DFT results

| Compound | Case | Theory | Minimum O–Pb interatomic distance in charge state 0 [Å] | off-center displacement of O (charge state 0) [Å] |
|---|---|---|---|---|
| rock-salt PbS | oxygen substitutional on sulfur (OS) | r²SCAN+rVV10 | 2.33 | 0.66 |